Calculated properties

In the lab, unstrained TiO2 (rutile, P42/mnm) shows a bulk modulus of 213.6 GPa (single crystal, 298 K, isothermal, ultrasonic). Within PBE, TiO2 [P42/mnm] (on the lattice of SnO2) (remark: doubtful) is found to have a bulk modulus K of 75 GPa.

In experiments on unstrained CoAl (Pm-3m), the density is 6.07 g/cm³ (pycnometric). B2 CoAl [Pm-3m] (+1% biaxial strain in the (001) plane) was studied in PBE, where its ρ$_{calc}$ equals 6.082 g/cc, its average nearest-neighbor distance equals 2.479 Å, its minimum first-shell distance around Co equals 2.479 Å, its longest Co bond length in the first coordination shell equals 2.479 Å and its strain perpendicular to the (001) plane equals -0.768 %.

ordered Na$_{0.8}$Li$_{0.2}$H [I4/mmm, No. 139] was studied in PBEsol, where its formation enthalpy equals -0.30 eV/atom.

SnGe$_{2}$S$_{3}$ [P3m1, No. 156] was studied in PBE, where its average volume per atom equals 22.4 A^3/atom.

Within r²SCAN, Ga5ScN6 [R3] (on the lattice of Ga5AlN6) is found to have a lowest Γ-point phonon frequency excluding acoustic modes (imaginary reported as negative) of 139.2 cm-1.

GeSi$_{5}$C$_{6}$ [P3m1, No. 156] (cell parameters taken from SnSi$_{5}$C$_{6}$) was studied in PBE0@PBE, where its calculated direct gap E$_{g}$,dir equals 4.742 eV.

ordered Hg$_{0.5}$Zn$_{0.5}$S [R3m, No. 160] was studied in HSEsol, where its calculated direct gap E$_{g}$,dir equals 1.354 eV.

NbW$_{2}$Al [Fm$\bar{3}$m, No. 225] was studied in PBE, where its ρ$_{calc}$ equals 12.45 g/cc, its average nearest-neighbor distance equals 2.764 Å, its a equals 6.383 Å and its average nearest-neighbor distance at the 8-coordinate W site equals 2.764 Å.